Calculated properties

Compound	Space group	Functional	Remark	E_mix (ref. Ca₂Al₂O₅ and Sr₂Al₂O₅, both Ima2) [meV atom⁻¹]
SrCaAl₂O₅	Cm, monoclinic	GGA-PBEsol	doubtful: the cell and its end members may not have kept one structure	12.47